First-principles data

According to LAK, the point defect $\mathrm{Sb_{Si}}$ (6-fold site) in benitoite-type BaSi$_{4}$O$_{9}$ (substituted fraction x = 1/8) has a total spin moment m$_{s}$ of the cell of 1 μ_B and a maximum spin magnetic moment on a single atom of 0.318 μ_B. At the r²SCAN+rVV10 level, the neutral point defect $\mathrm{v_{O}}$ (site 1 of 4) in Cs$_{2}$V$_{5}$O$_{13}$ [I4mm, #107] (supercell of 40 atoms) shows a total spin moment m$_{s}$ of the cell of 3.998 μ_B and a maximum spin magnetic moment on a single atom of 1.683 μ_B. According to r2SCAN meta-GGA, the neutral point defect $\mathrm{Li_{i}}$ in Se [P2$_{1}$2$_{1}$2$_{1}$, #19] (supercell of 32 atoms) has a total spin moment m$_{s}$ of the cell of 1 μ_B and a maximum spin magnetic moment on a single atom of 0.241 μ_B. At the vdW-DF2 level, the point defect $\mathrm{Hf_{In}}$ in chalcopyrite AgInTe$_{2}$ (substituted fraction x = 1/8) (remark: doubtful: the moment doesn't fit the electron count, so bands are partly filled on this k-mesh) shows a total spin moment m$_{s}$ of the cell of 0.780 μ_B and a maximum spin magnetic moment on a single atom of 0.258 μ_B. According to r²SCAN+rVV10, the point defect $\mathrm{P_{S}}$ (next to 2 Cr and 1 Sb) in CrSbS$_{3}$ [Pnma, #62] (substituted fraction x = 1/24) has a total spin moment m$_{s}$ of the cell of 23 μ_B and a maximum spin magnetic moment on a single atom of 2.889 μ_B. At the r2SCAN meta-GGA level, a neutral Ge vacancy in Na2FeGeS4 [I-4] (32-atom cell) shows a total spin moment m$_{s}$ of the cell of 20 μ_B and a maximum spin magnetic moment on a single atom of 3.678 μ_B. At the rVV10 level, the point defect $\mathrm{Mo_{Sb}}$ (5-fold site) in stibnite Sb$_{2}$S$_{3}$ (substituted fraction x = 1/16) shows a total spin moment m$_{s}$ of the cell of 3 μ_B and a maximum spin magnetic moment on a single atom of 1.879 μ_B. At the r2SCAN meta-GGA level, the neutral point defect $\mathrm{Ge_{Co}}$ in TiMnCoGe [F-43m, #216] (supercell of 32 atoms) (remark: doubtful) shows a total spin moment m$_{s}$ of the cell of 1 μ_B and a maximum spin magnetic moment on a single atom of 0.427 μ_B. At the DFT-LDA level, the point defect $\mathrm{Pb_{Na}}$ in CsNa$_{2}$TaS$_{4}$ [I-42m, #121] (substituted fraction x = 1/8) shows a total spin moment m$_{s}$ of the cell of 1 μ_B and a maximum spin magnetic moment on a single atom of 0.155 μ_B. At the r²SCAN+D4 level, the point defect $\mathrm{In_{Se}}$ in CaSeO$_{3}$ [P2$_{1}$/c, #14] (substituted fraction x = 1/8) shows a total spin moment m$_{s}$ of the cell of 1 μ_B and a maximum spin magnetic moment on a single atom of 0.376 μ_B. According to r²SCAN+D3(BJ), the neutral point defect $\mathrm{V_{Cl}}$ in Rb$_{2}$PdBr$_{4}$Cl$_{2}$ [I4/mmm, #139] (supercell of 36 atoms) has a total spin moment m$_{s}$ of the cell of 1 μ_B and a maximum spin magnetic moment on a single atom of 0.493 μ_B. At the DFT (PBEsol) level, the neutral point defect $\mathrm{V_{Mg}}$ (site 2 of 3) in Mg$_{5}$ZnO$_{6}$ [P-3m1, #164] (supercell of 48 atoms) (remark: doubtful: the moment doesn't fit the electron count, so bands are partly filled on this k-mesh) shows a total spin moment m$_{s}$ of the cell of 1.758 μ_B and a maximum spin magnetic moment on a single atom of 0.243 μ_B. At the rMGGAC level, the point defect $\mathrm{Al_{Ge}}$ in GeS$_{2}$ [I-42d, #122] (doped with 25% aluminum) shows a total spin moment m$_{s}$ of the cell of 0.996 μ_B and a maximum spin magnetic moment on a single atom of 0.119 μ_B. At the DFT (PBEsol) level, the point defect $\mathrm{N_{O}}$ in BeCdO$_{2}$ [I-42d, #122] (doped with 12.5% nitrogen) shows a total spin moment m$_{s}$ of the cell of 1 μ_B and a maximum spin magnetic moment on a single atom of 0.464 μ_B. At the r2SCAN meta-GGA level, the neutral point defect $\mathrm{Cu_{i}}$ in CuZnP$_{2}$O$_{7}$ [C2, #5] (supercell of 33 atoms) shows a total spin moment m$_{s}$ of the cell of 2 μ_B and a maximum spin magnetic moment on a single atom of 0.545 μ_B. According to TM, the point defect $\mathrm{Si_{P}}$ in RbKAuP [Ama2, #40] (substituted fraction x = 1/8) has a total spin moment m$_{s}$ of the cell of 1 μ_B and a maximum spin magnetic moment on a single atom of 0.139 μ_B. At the DFT (PBEsol) level, the neutral point defect $\mathrm{V_{Sb}}$ (site 3 of 5) in ordered Ga$_{0.4}$Al$_{0.6}$P$_{0.5}$Sb$_{0.5}$ [P1, #1] (supercell of 40 atoms) (remark: doubtful) shows a total spin moment m$_{s}$ of the cell of 0.110 μ_B and a maximum spin magnetic moment on a single atom of 0.016 μ_B. According to r²SCAN+rVV10, the neutral point defect $\mathrm{Pt_{Ti}}$ in TiPtSTe$_{3}$ [P3m1, #156] (supercell of 24 atoms) (remark: doubtful) has a total spin moment m$_{s}$ of the cell of 0.514 μ_B. According to DFT (PBEsol), the neutral point defect $\mathrm{Hf_{Mn}}$ in MnIn$_{2}$HfO$_{6}$ [R3, #146] (supercell of 40 atoms) has a total spin moment m$_{s}$ of the cell of 15 μ_B and a maximum spin magnetic moment on a single atom of 4.307 μ_B. According to rev-vdW-DF2, the point defect $\mathrm{P_{S}}$ (next to 6 Sr) in ordered Sr$_{0.75}$Ca$_{0.25}$S [P4/mmm, #123] (substituted fraction x = 1/16) has a total spin moment m$_{s}$ of the cell of 1.001 μ_B and a maximum spin magnetic moment on a single atom of 0.291 μ_B. According to r2SCAN meta-GGA, a neutral Ge vacancy in Cs2GeAs2 [Ibam] (30-atom cell) has a total spin moment m$_{s}$ of the cell of 4 μ_B and a maximum spin magnetic moment on a single atom of 0.424 μ_B. According to r2SCAN meta-GGA, the point defect $\mathrm{P_{S}}$ in BaAl$_{2}$S$_{2}$Se$_{2}$ [Cccm, #66] (substituted fraction x = 1/8) has a total spin moment m$_{s}$ of the cell of 1 μ_B and a maximum spin magnetic moment on a single atom of 0.429 μ_B. According to r2SCAN meta-GGA, Zn substituting for In in Rb2NaInI4 [P2/m] (1 in 4) has a total spin moment m$_{s}$ of the cell of 1 μ_B and a maximum spin magnetic moment on a single atom of 0.547 μ_B. At the r2SCAN meta-GGA level, the point defect $\mathrm{S_{Cl}}$ in trigonal Na$_{3}$InCl$_{6}$ (substituted fraction x = 1/24) shows a total spin moment m$_{s}$ of the cell of 1 μ_B and a maximum spin magnetic moment on a single atom of 0.701 μ_B. According to optB88-vdW, the point defect $\mathrm{Ge_{As}}$ (site 1 of 2) in Ba$_{8}$AgAs$_{5}$ [I-4, #82] (doped with 20% germanium) has a total spin moment m$_{s}$ of the cell of 1 μ_B. According to AM05, Pt substituting for Mg in MgAl2O4 spinel [Fd-3m] (1 in 8) has a total spin moment m$_{s}$ of the cell of 2 μ_B and a maximum spin magnetic moment on a single atom of 1.294 μ_B. According to MS-B86bl, the neutral point defect $\mathrm{V_{F}}$ in YSeF [P4/nmm, #129] (supercell of 24 atoms) has a total spin moment m$_{s}$ of the cell of 1 μ_B and a maximum spin magnetic moment on a single atom of 0.112 μ_B. According to r2SCAN meta-GGA, As substituting for S in CsAcS2 [R-3m] (1 in 14) has a total spin moment m$_{s}$ of the cell of 1 μ_B. According to r²SCAN+rVV10, Pt substituting for Sn in SnSb2Te4 [R-3m] (1 in 4) (remark: doubtful: the moment doesn't fit the electron count, so bands are partly filled on this k-mesh) has a total spin moment m$_{s}$ of the cell of 1.103 μ_B and a maximum spin magnetic moment on a single atom of 0.251 μ_B. According to DFT (PBEsol), a neutral V vacancy in Mn2V2O7 [P-1] (66-atom cell) has a total spin moment m$_{s}$ of the cell of 55 μ_B and a maximum spin magnetic moment on a single atom of 3.939 μ_B. At the r2SCAN meta-GGA level, the point defect $\mathrm{Fe_{Pt}}$ (next to 8 Pt and 4 Y) in YMnPt$_{6}$ [P4/mmm, #123] (substituted fraction x = 1/24) (remark: doubtful) shows a total spin moment m$_{s}$ of the cell of 21.82 μ_B. According to GAM, the point defect $\mathrm{As_{P}}$ in MgCrP$_{2}$O$_{7}$ [C2, #5] (doped with 25% arsenic) has a total spin moment m$_{s}$ of the cell of 8.001 μ_B and a maximum spin magnetic moment on a single atom of 3.775 μ_B.